DFT results

transition-state theory on r2SCAN+rVV10 run on fluorine-functionalized amorphous HfO2 at a coverage of 6.7 F/nm², HfCl4 adsorbed on a full inhibitor layer of aniline (bound by aniline → aniline*; 3.3 per nm²), in-plane cell area 1.19 nm², pressure of the gas 10 Pa (remark: not checked against measurements; one patch of a glass that a learned potential made; the slab has a lower form; with estimated vibrations) finished: log10 of the equilibrium fractional coverage by the intact molecule, ignoring reactions (250 °C) = -8.2
transition-state theory on rev-vdW-DF2//r2SCAN+rVV10 run on bare TiN(100), Mo(CO)6 adsorbed on a full inhibitor layer of bis(dimethylamino)dimethylsilane (bound by SiMe2(NMe2)2 → SiC4H12N* + C2H6N*; 1.1 per nm²), 1.78 nm² cell, gas at 10 Pa (remark: not checked against measurements; with estimated vibrations) finished: log10 of the equilibrium fractional coverage by the intact molecule, ignoring reactions (250 °C) = -11.8